Simulation summary

β-ThSi2
functional: DFT (PBE)
E_form: -0.6 eV per atom
experimental value: formation enthalpy = -174.1 kJ/mol, or -0.6015 eV/atom (hexagonal, 298 K)